First-principles data

Formula	Space group	Case	Method	Remark	Substitution energy E_sub [eV]
CuAu-type CuInS2	-	titanium substitutional on indium, 1 of 8 replaced	DFT-HSE06	doubtful: it includes the strain energy of another functional's geometry	-1.56
Mg6PtGa2	P31m	tin substitutional on magnesium (13-fold site), 1 of 36 replaced	DFT-HSE06	doubtful	0.27
In3GaAs4	Amm2	aluminum substitutional on gallium, 1 of 4 replaced	DFT (LDA)	doubtful: it includes the strain energy of another functional's geometry	-0.36
GeBi2Te4	R-3m	Hf substituting for Bi, 1 in 8	rev-vdW-DF2	doubtful: it includes the strain energy of another functional's geometry	-0.79
Hf2Mn3Fe	R-3m	nickel substitutional on manganese, 1 of 12 replaced	MACE-MPA-0 (machine-learned potential)	-	-0.15
MnCo2Ge	Fm-3m	In substituting for Mn, 1 in 8	DFT-r2SCAN	-	2.39
MgCd2STe2	Cm	selenium substitutional on tellurium (next to 2 Cd and 2 Mg), 1 of 12 replaced	DFT-r2SCAN	-	-0.58
MgHg2Zn2Se5	I-4m2	indium substitutional on zinc, 1 of 10 replaced	DFT-r2SCAN	doubtful	0.82
CoGaGe	Pnma	Ir substituting for Co, 1 in 8	DFT-r2SCAN	-	-0.24
orthorhombic CaZrO3	Pnma	Ta substituting for Ca, 1 in 8	AM05	doubtful: it includes the strain energy of another functional's geometry	5.74
ScZrP2	R-3m	hafnium substitutional on zirconium, 1 of 7 replaced	DFT-HSE06	-	0.23
Ba2SnBiO6	Fm-3m	Zr substituting for Sn, 1 in 4	r²SCAN+SOC	-	-5.18
La2AgCu3Al4	P-4m2	gold substitutional on silver, 1 of 4 replaced	DFT-PBEsol	-	-1.00
rhombohedral KNbO3	R3m	cadmium substitutional on niobium, 1 of 7 replaced	DFT-r2SCAN	-	11.68
Si4C3Ge	Pmn21	B substituting for C (site 1 of 3), 1 in 12	DFT-r2SCAN	-	0.00
BaVS2O8	R-3	tungsten substitutional on vanadium, 1 of 4 replaced	DFT-PBEsol	-	5.43
chalcopyrite ZnSnAs2	I-42d	platinum substitutional on tin, 1 of 8 replaced	DFT-HSE06	doubtful	1.39
Zr3Se2Te4	P-3m1	Cl substituting for Se, 1 in 8	r²SCAN+D3(BJ)	-	-0.36
Na2GeS3	P2_1/c	arsenic substitutional on sulfur (5-fold site), 1 of 12 replaced	MACE-MPA-0+D3(BJ) (machine-learned potential)	-	2.28
Ta9Co2S6	P-62m	nickel substitutional on cobalt, 1 of 4 replaced	r²SCAN+rVV10	-	-0.24
YCuF6	R-3	zinc substitutional on copper, 1 of 4 replaced	DFT-HSE06	doubtful: it includes the strain energy of another functional's geometry	-0.07
SrCa4O5	C2/m	S substituting for O (next to 4 Ca and 2 Sr), 1 in 15	SevenNet-0 (machine-learned potential)	-	2.97
CrNiF6	R-3	chlorine substitutional on fluorine, 1 of 24 replaced	DFT-HSE06	-	2.67
NbRhSi	Pnma	gold substitutional on rhodium, 1 of 8 replaced	DFT-PBEsol	-	1.60